DFT results

B2GP-PLYP-D3(BJ)//ωB97X-D3(BJ) predicts that the polar dissociation of gaseous H2NCH2CH2NH2 under electron impact (positive ion: rearranged NH2CH2CH2⁺, negative ion: NH2⁻) (parent molecule: ethylenediamine) (remark: not checked against measurements) has a thermochemical threshold energy at 0 K of 8.12 eV. B2GP-PLYP-D3(BJ)//ωB97X-D3(BJ) gives the gas-phase ion-pair formation e⁻ + Mg(NMe2)(OH) → Mg(OH)⁺ + NMe2⁻ + e⁻ (remark: not checked against measurements) a thermochemical threshold energy at 0 K of 9.84 eV.